With SCAN, we obtain for Sn₃HfS₃Se₅ in P3m1 a computed bandgap of 0.73 eV.